| compound | case | functional | remark | result |
|---|---|---|---|---|
| second transition state in the aqueous oxidation of the Ge-Ge bond of GeH(OH)2-GeH3 (a cluster model of germanium) by H2O2 with HCl | 3 further explicit waters, etchant at 1 mol/L, its parts already together, multistep oxidation; at this point: Ge-O forms, Ge-Ge breaks, O-O breaks and H transfer | ωB97M-V/SMD//B3LYP-D4 | probably too high, as this functional overestimates saddles with a long O-O bond | Ge(central)–Ge(leaving) Wiberg index 0.60; charge of the central Ge in Knizia's intrinsic atomic orbital scheme 1.19 e; leaving Ge atom charge (IAO) 0.31 e |
| second transition state in the aqueous oxidation of the Ge-Ge bond of Ge(OGeH3)(GeH3)2-GeH3 (a cluster model of germanium under its native oxide) by peracetic acid | 3 further explicit waters, etchant at 1 mol/L, multistep oxidation; at this point: Ge-O forms, Ge-Ge breaks, O-O breaks and H transfer | ωB97M-V/SMD//B3LYP-D4 | probably too high, as this functional overestimates saddles with a long O-O bond | Ge(central)–Ge(leaving) Wiberg index 0.66; charge of the central Ge in Knizia's intrinsic atomic orbital scheme 0.52 e; leaving Ge atom charge (IAO) 0.35 e |
| first transition state in the aqueous cleavage of the Ge-Ge bond of Ge(GeH3)(OH)2-GeH3 (a cluster model of germanium) by HF | 2 further explicit waters, etchant at 1 mol/L, direct path with no adduct; at this point: Ge-F forms, Ge-Ge breaks and 2 H transfers | ωB97M-V/SMD//B3LYP-D4 | - | Ge(central)–Ge(leaving) Wiberg index 0.05; charge of the central Ge in Knizia's intrinsic atomic orbital scheme 1.37 e; leaving Ge atom charge (IAO) -0.40 e; Wiberg index of the developing Ge···F bond 0.59 |